An O atom (neighbours Ga at 1.88 Å (which has 4 O), Ga at 1.93 Å (5 O), Ga at 1.95 Å (5 O); 2.73 Å from the defect) at an O vacancy holding two H (charge 0; as two H on metals; the missing O was bonded to 1 In and 2 Ga; nearest metals Ga at 1.6 Å, Ga at 2.1 Å, In at 2.4 Å, Ga at 3.2 Å and Ga at 3.6 Å) in amorphous oxide of In and Ga in the atomic ratio 1:5 was studied in LAK on r²SCAN geometries (remark: such values missed their lab check; a learned potential made the glass), where its ¹⁷O quadrupole coupling constant (C_Q) equals 4.28 MHz and its electric-field-gradient (EFG) asymmetry η equals 0.12. Within HSE06 on r²SCAN geometries, an O atom (bonded to 3 Ga and 1 Zn at 1.86 to 2.26 Å) in amorphous In-Ga-Zn oxide (In:Ga:Zn = 1:4:1) (defect-free, quenched sample 3) (remark: such values missed their lab check; a learned potential made the glass) is found to have a ¹⁷O quadrupole coupling constant (C_Q) of 3.52 MHz. An O atom (bonded to 4 In; 2.82 Å from the defect) at interstitial H (charge -1; as H on metal; nearest metals In at 1.8 Å, In at 2.1 Å, In at 2.8 Å, In at 3.1 Å and In at 3.2 Å) in amorphous oxide of In and Zn in the atomic ratio 5:1 was studied in LAK on r²SCAN geometries (remark: such values missed their lab check; a learned potential made the glass; usually not the lowest form at this charge), where its ¹⁷O quadrupole coupling constant (C_Q) equals -2.41 MHz. An O atom (bonded to 1 In and 3 Zn; 2.90 Å from the defect) at an O vacancy with one H 2.7 Å away (charge -1; as H on metal; the missing O was bonded to 1 In and 3 Zn; the metals nearest to the vacant site are In at 1.4 Å, Zn at 2.2 Å, Zn at 2.4 Å, Zn at 3.0 Å and In at 3.2 Å) in non-crystalline InGaZnO4 was studied in HSE06 on r²SCAN geometries (remark: such values missed their lab check; a learned potential made the glass; metals trap two of the electrons, and in HSE06 such forms are almost never as stable as charge +1; includes a lasting rearrangement of the glass), where its ¹⁷O quadrupole coupling constant (C_Q) equals 1.16 MHz. Within r²SCAN, an O atom (bonded to 1 Ga and 3 Zn; 3.04 Å from the defect) at an O vacancy with one H 2.1 Å away (charge -1; as H on metal; the missing O was bonded to 1 Ga and 2 Zn; the metals nearest to the vacant site are Ga at 1.4 Å, Zn at 1.7 Å, Zn at 1.7 Å, Zn at 2.9 Å and Ga at 3.2 Å) in amorphous oxide of Ga and Zn in the atomic ratio 1:5 (remark: such values missed their lab check; a learned potential made the glass; metals trap two of the electrons, and in HSE06 such forms are almost never as stable as charge +1; the sign means little, as η is near 1) is found to have a ¹⁷O quadrupole coupling constant (C_Q) of -1.32 MHz and an electric-field-gradient (EFG) asymmetry η of 0.95. Within LAK on r²SCAN geometries, an O atom (bonded to 2 In and 2 Zn; 2.88 Å from the defect) at interstitial H (charge -1; as H on metal; nearest metals Zn at 1.7 Å, In at 1.9 Å, Zn at 2.9 Å, Zn at 3.3 Å and Zn at 3.4 Å) in amorphous In-Zn oxide (In:Zn = 1:1) (remark: such values missed their lab check; a learned potential made the glass; usually not the lowest form at this charge; includes a lasting rearrangement of the glass) is found to have a ¹⁷O quadrupole coupling constant (C_Q) of -2.27 MHz. An O atom (bonded to 2 Ga and 1 Zn; 3.56 Å from the defect) at interstitial H (charge +1; as a hydroxyl; nearest metals Zn at 2.2 Å, Ga at 2.3 Å, Zn at 2.4 Å, Zn at 2.6 Å and Ga at 2.6 Å) in amorphous Ga-Zn oxide (Ga:Zn = 1:1) was studied in HSE06 on r²SCAN geometries (remark: such values missed their lab check; a learned potential made the glass), where its ¹⁷O quadrupole coupling constant (C_Q) equals 6.54 MHz. Within LAK on r²SCAN geometries, an O atom (bonded to 1 In and 3 Zn; 3.78 Å from the defect) at interstitial H (charge +1; as a hydroxyl; nearest metals Zn at 2.3 Å, Zn at 2.4 Å, Zn at 2.5 Å, Zn at 2.6 Å and Zn at 3.1 Å) in amorphous oxide of In and Zn in the atomic ratio 1:5 (remark: such values missed their lab check; a learned potential made the glass) is found to have a ¹⁷O quadrupole coupling constant (C_Q) of 1.55 MHz. An O atom (bonded to 2 Ga and 1 Zn; 3.53 Å from the defect) at interstitial H (charge -1; as a hydroxyl; nearest metals Ga at 2.4 Å, Ga at 2.5 Å, Ga at 2.9 Å, Ga at 3.0 Å and Ga at 3.2 Å) in amorphous oxide of Ga and Zn in the atomic ratio 5:1 was studied in HSE06 on r²SCAN geometries (remark: such values missed their lab check; a learned potential made the glass; metals trap two of the electrons; includes a lasting rearrangement of the glass; the sign means little, as η is near 1), where its ¹⁷O quadrupole coupling constant (C_Q) equals -5.32 MHz. Within HSE06 on r²SCAN geometries, an O atom (bonded to 1 In and 3 Zn; 3.76 Å from the defect) (the lower in coupling of 2 such) at an O vacancy (charge 0; the missing O was bonded to 1 In and 3 Zn; nearest metals Zn at 1.7 Å, In at 2.4 Å, Zn at 2.4 Å, Zn at 2.7 Å and Zn at 3.0 Å) in amorphous In-Zn oxide (In:Zn = 1:2) (remark: such values missed their lab check; a learned potential made the glass) is found to have a ¹⁷O quadrupole coupling constant (C_Q) of 2.74 MHz. Within r²SCAN, an O atom (bonded to 1 In and 2 Ga; 3.58 Å from the defect) at an O vacancy holding two H (charge 0; as two H on metals; the missing O was bonded to 3 Ga; nearest metals Ga at 1.9 Å, Ga at 2.3 Å, Ga at 2.7 Å, Ga at 3.0 Å and Ga at 3.3 Å) in amorphous In-Ga oxide (In:Ga = 1:2) (remark: such values missed their lab check; a learned potential made the glass; includes a lasting rearrangement of the glass) is found to have a ¹⁷O quadrupole coupling constant (C_Q) of 5.19 MHz and an electric-field-gradient (EFG) asymmetry η of 0.33. An O atom (bonded to 2 In, 1 Ga and 1 Zn; 3.16 Å from the defect) at an O vacancy (charge +2; the missing O was bonded to 2 In and 2 Zn; nearest metals Zn at 2.2 Å, In at 2.5 Å, Zn at 2.6 Å, In at 2.7 Å and Zn at 3.6 Å) in amorphous mixed oxide of indium, gallium and zinc in the atomic proportions 3:1:1 was studied in HSE06 on r²SCAN geometries (remark: such values missed their lab check; a learned potential made the glass), where its ¹⁷O quadrupole coupling constant (C_Q) equals 2.92 MHz. Within r²SCAN, an O atom (neighbours In at 2.13 Å (which has 5 O), In at 2.16 Å (5 O), In at 2.29 Å (6 O), In at 2.49 Å (6 O); 3.67 Å from the defect) at an O vacancy holding one H (charge +1; as H on metal; the missing O was bonded to 3 In; nearest metals In at 2.1 Å, In at 2.2 Å, In at 2.9 Å, In at 3.7 Å and In at 3.7 Å) in amorphous mixed oxide of indium, gallium and zinc in the atomic proportions 4:1:1 (remark: such values missed their lab check; a learned potential made the glass) is found to have a ¹⁷O quadrupole coupling constant (C_Q) of -1.93 MHz and an electric-field-gradient (EFG) asymmetry η of 0.29. Within HSE06 on r²SCAN geometries, an O atom (bonded to 4 In at 2.10 to 2.27 Å) in amorphous oxide of In and Ga in the atomic ratio 2:1 (defect-free, melt-quenched sample 8) (remark: such values missed their lab check; a learned potential made the glass) is found to have a ¹⁷O quadrupole coupling constant (C_Q) of -1.89 MHz. Within r²SCAN, an O atom (bonded to 4 In; 3.99 Å from the defect) at interstitial H (charge -1; as a hydroxyl; nearest metals In at 2.6 Å, In at 2.7 Å, In at 2.9 Å, In at 3.2 Å and In at 3.2 Å) in non-crystalline In2O3 (remark: such values missed their lab check; a learned potential made the glass; metals trap two of the electrons, and in HSE06 such forms are almost never as stable as charge +1; includes a lasting rearrangement of the glass) is found to have a ¹⁷O quadrupole coupling constant (C_Q) of 3.25 MHz and an electric-field-gradient (EFG) asymmetry η of 0.56. An O atom (bonded to 3 In; 3.07 Å from the defect) at an O vacancy with one H 3.7 Å away (charge -1; as H on metal; the missing O was bonded to 2 In and 1 Ga; the metals nearest to the vacant site are In at 2.0 Å, In at 2.0 Å, In at 3.4 Å, In at 3.4 Å and In at 3.5 Å) in amorphous oxide of In and Ga in the atomic ratio 3:1 was studied in LAK on r²SCAN geometries (remark: such values missed their lab check; a learned potential made the glass; metals trap two of the electrons, and in HSE06 such forms are almost never as stable as charge +1), where its ¹⁷O quadrupole coupling constant (C_Q) equals 5.07 MHz.